DFT results

amorphous SiO2 surface with an OH density of 4.1 nm⁻², reaction O-H* + CCTBA → O-Co2(CO)6(C6H10·H)* (CCTBA = dicobalt hexacarbonyl tert-butylacetylene), 1.45 nm² cell; HSE06-D3(BJ)//r2SCAN+rVV10 (remark: r2SCAN+rVV10 missed its lab check on barriers; one patch of a glass that a learned potential made; the reference surface relaxed to a lower form; the slab has a lower form); transition-state energy (relative to the separated reactants) 0.16 eV